Computed values

cubic In₃AlAs₄ (space group #215), Ca_Al, atomically ordered alloy by r2SCAN+rVV10 → nearest-neighbour Ca–As distance, charge state -1 2.78 Å, off-center distance of the Ca dopant, charge state -1 0.07 Å